Simulation summary

Calculations on NaPH2 (P42/mnm) with DFT-HSE06 yield a theoretical least direct gap of 2.82 eV.
With DFT-r2SCAN, we obtain for Mo7B2C3 (C2/m) a magnetic moment of 0.00 μB/atom.
With r²SCAN+rVV10, we obtain for BaZn2P2 (I4/mmm) a density of 5.23 g/cm³, an energy above competing phases of 26 meV/atom and a cohesive energy of 3.36 eV/atom.
With r²SCAN0, we obtain for rock-salt CsF (Fm-3m) a magnetic moment of 0.00 μB/atom.
Calculations on HoVB4 (P6/mmm) with DFT-PBE (remark: 4f moments left out) yield a magnetic moment of 0.00 μB/atom.
With DFT-PBE, we obtain for inverse Heusler Mn2CoGa a volume of 12.0 Å³/atom.
Calculations on CoB2O4F2 (Cm) with r²SCAN+rVV10 yield a magnetic moment of 0.00 μB/atom.
With vdW-DF-cx, we obtain for SrCa4Se5 (I4/mmm) a density of 4.04 g/cm³ and an energy above competing phases of 14 meV/atom.
With the learned potential PET-OMATPES, at its own relaxed structure and not DFT's, we obtain for Ba6Ni3Rh7In2 (P-3m1) a volume in a learned potential, at its own relaxed structure of 21.09 Å³ per atom, a formation energy in a learned potential, at its own relaxed structures of -0.186 eV per atom and an energy above rivals in a learned potential, at its own relaxed structures of 155 meV per atom.
Calculations on IrAsS (Pca21) with DFT-r2SCAN yield a shear modulus of 123 GPa and a Young's modulus of 300 GPa.
With DFT-HSE06, we obtain for CsBiP2S6 (P21) a theoretical least direct gap of 3.26 eV.
With DFT-HSE06, we obtain for RbK2AgO2 (Pnnm) a volume of 23.9 Å³/atom.
Calculations on CaReO3 (C2221) with DFT-r2SCAN yield a volume of 12.2 Å³/atom.
With DFT-r2SCAN, we obtain for LiSr4Al3N6 (Im-3m) a formation energy of -0.59 eV/atom.
With DFT-HSE06, we obtain for CoAlWO6 (P312) a theoretical least direct gap of 2.81 eV.
With DFT-r2SCAN, we obtain for TlHg2GaSe4 (P-421c) a formation energy of -0.47 eV/atom.
Calculations on EuAsO4 (I41/amd) with DFT-PBE yield a shear modulus of 41.6 GPa and a Young's modulus of 110 GPa.
With rev-vdW-DF2, we obtain for RbHSO4·H2O (P1) a magnetic moment of 0.00 μB/atom.
With DFT-r2SCAN, we obtain for BaCu2Ge2 (I4/mmm) a volume of 20.1 Å³/atom.
With DFT-r2SCAN, we obtain for Ni4Zn3Si (Im-3m) a bulk modulus of 185 GPa.
Calculations on Co2TcO4 (Imm2) with r²SCAN+U yield a largest atomic moment of 2.56 μB, a magnetisation of 0.00 T and a lead of parallel spins over the best other order of -87.1 meV per magnetic atom.
In experiments on Na6Si2O7 (phase not stated), the formation enthalpy is -3583 kJ/mol (298 K). With a learned potential, on a structure that the potential relaxed and DFT didn't, we obtain for Na6Si2O7 (P-1) a volume by a learned potential, on a structure that it relaxed and DFT didn't of 12.87 Å³ per atom, a formation energy by a learned potential, on a structure that it relaxed and DFT didn't of -2.435 eV per atom and an energy above rivals by a learned potential, on a structure that it relaxed and DFT didn't of 64 meV per atom.
With DFT-r2SCAN, we obtain for VGa3 (C2/m) a volume of 15.1 Å³/atom.
Calculations on Fe(OH)3·H2O (Cc) with r²SCAN+U+rVV10 yield a volume of 7.4 Å³/atom.